compound, system, functional, Hirshfeld charge on the Sc atom [e], Hirshfeld spin population on the Sc atom
gaseous Sc(SMe)3⁺, "doublet, rearranged, cation of: tris(methanethiolato)scandium", ωB97X-D3(BJ), 0.55, 0.00